HSE06 hybrid DFT run on Br6 Cs1 Tl1 Zr1 in No. 146 (remark: doubtful: it includes the strain energy of another functional's geometry) finished: energy of mixing from Tl2ZrBr6 and Cs2ZrBr6 in the R-3 structure = 7.273 meV/atom